First-principles data

Zr3TiV2C6 (P3m1) by PBEsol → minimum optical phonon frequency ω_min at the Γ point (imaginary modes negative) 106.8 cm⁻¹